First-principles data

- Mn2TaS6 (C2/m), (20-3) surface, ending in S over S, TaS (out of TaS2), MnS (out of MnS2) and MnS2: r2SCAN+rVV10 electron work function 5.50 eV
- Rh5TiSc2B2(110) surface (P4/mbm), Sc (out of ScRh2) termination above 2 Rh, Sc2Rh2B2, 2 Rh, B, ScRh2 and 2 Ti: DFT-r2SCAN electron work function 4.38 eV
- Bi2Ge3Te6(01-18) surface (R3m), Te termination above Bi, Te, Bi, Te, Ge and Te: r2SCAN+rVV10 electron work function 4.39 eV
- GaY2Te(101) surface (Cmcm), GaY2Te termination above GaY2Te: r2SCAN+rVV10 electron work function 3.47 eV
- Ni2ZrSi2(101) surface (I4/mmm), Zr termination above Ni: DFT-r2SCAN electron work function 3.23 eV
- β-SrSi2(101) surface, Sr termination above Si: DFT-r2SCAN electron work function 2.28 eV
- Pt2CaO4(210) surface (P42/mmc), Ca termination above 2 O (out of PtO4), CaPt (out of CaPt2), PtO2 (out of PtO4) and Ca: DFT-r2SCAN electron work function 2.37 eV
- Sn4ZnPd3La2(112) surface (P-4m2), PdSn termination above La2PdZnSn2: DFT-r2SCAN electron work function 4.06 eV
- Sn5Al4Li9(10-10) surface (P-3m1), Li3AlSn2 termination above Li3Al2Sn: DFT-r2SCAN electron work function 3.51 eV
- Y10Ge3Sb3(0001) surface (P-62m), a half layer of Y termination above Y3Ge3: DFT-r2SCAN electron work function 2.47 eV
- AlIr4Sc3(001) surface (Pmmm), ScIr termination above IrAl: DFT-r2SCAN electron work function 4.16 eV
- Ge3Si(100) surface (P-4m2), GeSi termination above 2 Ge: DFT-r2SCAN electron work function 4.99 eV
- Al5Mo(01-12) surface (R-3c), Al termination above Al and Al: DFT-r2SCAN electron work function 4.24 eV
- Bi2Rh2La(001) surface (P21/m), a half layer of La termination above Rh: DFT-r2SCAN electron work function 2.12 eV
- ZrCo4Zn (F-43m), (110) surface, ending in 2 Co over ZrCo2Zn: DFT-r2SCAN electron work function 4.02 eV
- Ir3Mg13(01-12) surface (R-3c), a half layer of Mg termination above 2 Mg: DFT-r2SCAN electron work function 3.16 eV
- Cu2ErSi2(001) surface (I4/mmm), Si termination above 2 Cu: DFT-r2SCAN electron work function 4.77 eV
- AuCu4Dy(110) surface (F-43m), 2 Cu termination above DyCu2Au: DFT-r2SCAN electron work function 4.30 eV
- Bi3Sr5(10-10) surface (P63/mcm), Sr termination above Sr and Bi: r2SCAN+rVV10 electron work function 2.64 eV
- Sc4TeS2(100) surface (Cmcm), Sc4TeS2 termination above Sc4TeS2: DFT-r2SCAN electron work function 3.16 eV
- Ga5PtU(001) surface (P4/mmm), a half layer of Pt termination above 2 Ga: DFT-r2SCAN electron work function 4.34 eV
- SnFe7N2(100) surface (P4/mmm), Fe4N2 termination above Fe3Sn: DFT-r2SCAN electron work function 4.17 eV
- FeB-type MnB (Pnma), (001) surface, ending in MnB over MnB: DFT-r2SCAN electron work function 4.65 eV
- Nb8BaO14(110) surface (Pbam), Ba2O2 termination above Nb: DFT-r2SCAN electron work function 2.65 eV